Ta4GeB2As (P-6m2) was studied in r²SCAN, where its resistivity times mean free path along worst axis equals 25.9 ×10⁻¹⁶ Ω m².

V2IrSi (Immm) was studied in r²SCAN, where its resistivity times mean free path along worst axis equals 27.7 ×10⁻¹⁶ Ω m².

Tm3Pt4 (R-3) was studied in r²SCAN, where its resistivity times mean free path along worst axis equals 27.6 ×10⁻¹⁶ Ω m².

Ba2Mg (P4/mmm) was studied in r²SCAN, where its resistivity times mean free path along worst axis equals 59.9 ×10⁻¹⁶ Ω m² and its spin polarisation of current equals 7 %.

Within r²SCAN, Y2RhIr3Si4 (P-4m2) is found to have a resistivity times mean free path along worst axis of 42.6 ×10⁻¹⁶ Ω m².

Within r²SCAN, CaMg3Ni8 (R3m) is found to have a resistivity times mean free path along worst axis of 15.6 ×10⁻¹⁶ Ω m² and a spin polarisation of current of 24 %.

Within r²SCAN, Zr6RhPd (R-3) is found to have a resistivity times mean free path along worst axis of 15.6 ×10⁻¹⁶ Ω m².

Within r²SCAN, Sc6SiTe3Se2 (C2/m) is found to have a resistivity times mean free path along worst axis of 41.4 ×10⁻¹⁶ Ω m².

ScTiFeSi2 (C2/m) was studied in r²SCAN, where its resistivity times mean free path along worst axis equals 33.9 ×10⁻¹⁶ Ω m².

Within r²SCAN, Cu3FeS8 (R-3) is found to have a resistivity times mean free path along worst axis of 20.5 ×10⁻¹⁶ Ω m².

Within r²SCAN, NiPt5 (P4/mmm) is found to have a resistivity times mean free path along worst axis of 7.20 ×10⁻¹⁶ Ω m² and a spin polarisation of current of 3 %.

VMnFe14 (Cmmm) was studied in r²SCAN, where its resistivity times mean free path along worst axis equals 12.6 ×10⁻¹⁶ Ω m² and its spin polarisation of current equals 49 %.